We ran HISS on SrIrSn (P4/nmm) and found that its density of states within about 0.2 eV of the Fermi energy is 0.414 states/eV per atom. When Hf2Ir (I4/mcm) is calculated with rev-vdW-DF2, the density of states within about 0.2 eV of the Fermi energy is 0.890 states/eV per atom. When RbTcF6 (Fm-3m) (+2% biaxial strain in the (110) plane) is calculated with DFT-r2SCAN (remark: doubtful: the average over energy may be far from the value at the Fermi level itself, and can even change the other way), the density of states within about 0.2 eV of the Fermi energy is 2.080 states/eV per atom. We ran DFT-PBEsol on Y4PSb3 (Cmmm) (on the lattice of Sc4PSb3) and found that its density of states within about 0.2 eV of the Fermi energy is 0.158 states/eV per atom. When Hf2Ti2CN (Cmmm) is calculated with r²SCAN+SOC, the density of states within about 0.2 eV of the Fermi energy is 0.483 states/eV per atom. When CaYIr2Ga (Imm2) (+4.5% shear strain between [001] and [100]) is calculated with SCAN, the density of states within about 0.2 eV of the Fermi energy is 0.526 states/eV per atom. When TiTaMo6 (Amm2) is calculated with SG4, the density of states within about 0.2 eV of the Fermi energy is 0.527 states/eV per atom. When SrPdSi3 (I4mm) is calculated with PBEsol+SOC, the density of states within about 0.2 eV of the Fermi energy is 0.324 states/eV per atom. We ran WC on IrC (P6_3/mmc) and found that its density of states within about 0.2 eV of the Fermi energy is 0.787 states/eV per atom and its ⟨v_F⟩ is 3.533 10⁵ m/s. We ran DFT-PBEsol on TiAlCo4 (F-43m) (remark: doubtful: two programs disagree under PBEsol) and found that its density of states within about 0.2 eV of the Fermi energy is 1.290 states/eV per atom and its largest local spin magnetic moment μ_spin is 0.487 Bohr magnetons. When Sc2Ni4BCSi2 (Amm2) is calculated with DFT-r2SCAN, the density of states within about 0.2 eV of the Fermi energy is 0.641 states/eV per atom. We ran DFT-PBEsol on Hf4Nb4InSn (Cmmm) and found that its density of states within about 0.2 eV of the Fermi energy is 0.843 states/eV per atom, its Voigt–Reuss–Hill shear modulus is 49.04 GPa, its VRH Young's modulus is 131.2 GPa, its Voigt-Reuss-Hill Poisson ratio ν_VRH is 0.338, its longitudinal sound speed in the polycrystalline material is 4.237 km/s and its transverse sound velocity v_t of the polycrystalline aggregate is 2.097 km/s.